Crystal & Space group & Case & Theory & Remark & Top optical phonon [cm⁻¹] \\
\hline
orthorhombic IrPTe & Pmn2$_1$, No. 31 & - & MACE-MPA-0 (machine-learned potential) & without LO-TO splitting & 320 \\
tetragonal YFe$_2$C$_2$ & I4/mmm, No. 139 & - & DFT (r2SCAN) & without LO-TO splitting & 585 \\
Mn14CrCo & P4/mmm & - & MEAM (force field) & without LO-TO splitting & 235 \\
orthorhombic CTe$_2$ & Pbcn, No. 60 & at 1.5 GPa & r2SCAN+D3(BJ) & without LO-TO splitting & 1125 \\
tetragonal Pt$_8$Pb & I4/mmm, No. 139 & - & GFN1-xTB (tight binding) & without LO-TO splitting & 129 \\
hexagonal BaCu$_2$Si & P6$_3$/mmc, No. 194 & - & PET-OMAD-S (machine-learned potential) & without LO-TO splitting & 317 \\
cubic AuSnSb & F$\bar{4}$3m, No. 216 & - & DFT (LDA) & without LO-TO splitting & 103 \\
B2 UAs & - & - & DFT-PBEsol & without LO-TO splitting & 160 \\